First-principles data

Formula  Space group  Theory  Bulk modulus B$_0$ [GPa]  experimental value
AlB$_2$  P6/mmm  PBEsol  190  bulk modulus = 170 GPa
Zr$_3$C$_2$Si  P6$_3$/mmc  PET-MAD-S 1.6 (machine-learned potential)  163  -